Crystal  Symmetry  System  Method  Remark  Result
potassium chloropalladite  #123  (001)-plane biaxial strain: +1.5%, cell clamped out of plane  rev-vdW-DF2  -  energy relative to the unstrained cell 1.564 meV/atom; mean in-plane stress, positive in tension 0.563 GPa
Zn₆S₅Se  #115  under uniaxial strain of +4.5% in the [110] direction  revPBE  doubtful: it includes the strain energy of another functional's geometry  energy relative to the unstrained cell -0.416 meV/atom